Calculated properties

We ran ωB97M-V//r2SCAN+rVV10 on tricarbonyl(trimethylenemethane)ruthenium adsorbed on a full inhibitor layer of (dimethylamino)dimethyl(3,3,3-trifluoropropyl)silane (bound by SiMe2(C2H4CF3)(NMe2) + H* → SiC5H10F3* + C2H7N; 0.7 per nm²) on methylated amorphous SiO2 with 2.8 × 10¹⁴ Si-CH3/cm² and 1.4 × 10¹⁴ OH/cm² (SiOCH model) (1.45 nm² cell) (remark: not checked against measurements; one patch of a glass that a learned potential made; the slab may have a lower form) and found that its molecular adsorption energy (negative if bound) is -0.63 eV.
We ran r2SCAN+rVV10 on H2 adsorbed on a full inhibitor layer of hexanethiol (bound by HexSH → C6H13* + S* + ½ H2; 2.6 per nm²) on bare Mo(110) surface (1.54 nm² cell) (remark: this method missed its lab check on layers' densities and losses) and found that its molecular adsorption energy (negative if bound) is -0.06 eV.
We ran rev-vdW-DF2//r2SCAN+rVV10 on MoCl5 adsorbed on a full inhibitor layer of 3-hexyne (bound by hexyne → C6H9* + ½ H2; 3.4 per nm²) on bare Co(0001) (1.47 nm² cell) (remark: not checked against measurements; the adsorbed precursor is ionized, so this holds only at about one per cell) and found that its molecular adsorption energy (negative if bound) is -1.36 eV.
We ran HSE06-D3(BJ)//r2SCAN+rVV10 on Mo(CO)6 adsorbed on a full inhibitor layer of (dimethylamino)dimethyl(octyl)silane (bound by SiMe2(nOct)(NMe2) + H* → SiC10H23* + C2H7N; 2.7 per nm²) on amorphous Al2O3 surface bearing 7.2 OH groups per nm² (1.11 nm² cell) (remark: not checked against measurements; one patch of a glass that a learned potential made; the slab has a lower form) and found that its molecular adsorption energy (negative if bound) is -0.83 eV.
When tetrakis(dimethylamido)hafnium adsorbed on a full inhibitor layer of 1,2,4-triazole (bound by triazole → C2H2N3* + ½ H2; 5.4 per nm²) on bare Cu(111) surface (1.48 nm² cell) is calculated with r2SCAN+rVV10 (remark: not checked against measurements), the molecular adsorption energy (negative if bound) is -1.95 eV.
We ran r2SCAN+rVV10 on tricarbonyl(1,3-cyclohexadiene)ruthenium adsorbed on a full inhibitor layer of acetic acid (bound by AcOH → C2H3O2* + ½ H2; 7.6 per nm²), less one molecule per cell, on bare Ru(0001) (1.57 nm² cell) (remark: not checked against measurements) and found that its molecular adsorption energy (negative if bound) is -0.52 eV.
We ran r2SCAN+rVV10 on MoCl5 adsorbed on a full inhibitor layer of 1,3-dimethylimidazol-2-ylidene (bound by IMe → C5H7N2* + ½ H2; 3.4 per nm²) on bare TiN(100) (1.78 nm² cell) (remark: not checked against measurements) and found that its molecular adsorption energy (negative if bound) is -4.88 eV.
We ran rev-vdW-DF2//r2SCAN+rVV10 on bis(ethylcyclopentadienyl)ruthenium adsorbed on a full inhibitor layer of bis(dimethylamino)dimethylsilane (bound by SiMe2(NMe2)2 + H* → SiC4H12N* + C2H7N; 2.3 per nm²) on hydroxylated monoclinic ZrO2(-111), with 4.5 bridging OH per nm² (1.33 nm² cell) (remark: not checked against measurements; the reference layer relaxed to a lower form) and found that its molecular adsorption energy (negative if bound) is -0.53 eV.
When bis(acetylacetonato)dioxomolybdenum adsorbed on a full inhibitor layer of acetic acid (bound by AcOH + NH2* → C2H3O2* + NH3; 4.3 per nm²) on NH2/NH-terminated amorphous Si3N4 (4.3 NH2/nm², 4.3 NH/nm²) (1.16 nm² cell) is calculated with HSE06-D3(BJ)//r2SCAN+rVV10 (remark: not checked against measurements; one patch of a glass that a learned potential made; the slab has a lower form), the molecular adsorption energy (negative if bound) is -1.10 eV.
When MoCl5 adsorbed on a full inhibitor layer of 3-hexyne (bound by hexyne + H* → C6H11*; 2.7 per nm²) on amorphous TiO2 surface bearing 4.1 OH groups per nm² (1.46 nm² cell) is calculated with optB88-vdW//r2SCAN+rVV10 (remark: not checked against measurements; one patch of a glass that a learned potential made), the molecular adsorption energy (negative if bound) is -1.00 eV.
When Mo(CO)6 adsorbed on a full inhibitor layer of benzenethiol (bound by PhSH → C6H5* + S* + ½ H2; 2.0 per nm²), less one molecule per cell, on bare W(110) (1.48 nm² cell) is calculated with r2SCAN+rVV10 (remark: not checked against measurements), the molecular adsorption energy (negative if bound) is -0.64 eV.
We ran ωB97M-V//r2SCAN+rVV10 on (1-ethyl-1,4-cyclohexadiene)(ethylbenzene)ruthenium adsorbed on amorphous Ta2O5 with 4.7 OH per nm² (1.27 nm² cell) (remark: not checked against measurements; one patch of a glass that a learned potential made; the slab has a lower form) and found that its molecular adsorption energy (negative if bound) is -1.61 eV.